Computed values

silicon (100) surface in the 2×1 reconstruction with one hydrogen atom at each end of every dimer, etch step (*Si)2(*SiH)SiH + H(g) → (*Si)(*SiH)SiH2 + *Si (H• breaking the Si-Si back bond; doped with As; As in place of a subsurface Si, two bonds from the site), 1.18 nm² cell
functional: r2SCAN+rVV10
remark: for very heavy doping, and the dopant's effect is uncertain by about 0.1 eV
change in the cell's outward dipole (with the products adsorbed, from the surface before the step): -0.22 e Å

Si(110):H, neutral Al atom on Si's site, 1.25 nm² cell
functional: r2SCAN+rVV10
change in the cell's outward dipole (with Al in the top atomic layer, from the slab with Al in the sixth atomic layer): -0.40 e Å
change in the cell's outward dipole (with Al in the second atomic layer, from the slab with Al in the sixth atomic layer): -0.27 e Å
change in the cell's outward dipole (with Al in the third atomic layer, from the slab with Al in the sixth atomic layer): -0.21 e Å
change in the cell's outward dipole (with Al in the fourth atomic layer, from the slab with Al in the sixth atomic layer): -0.13 e Å
change in the cell's outward dipole (with Al in the top atomic layer, without that site's H, from the slab with Al in the sixth atomic layer): 0.00 e Å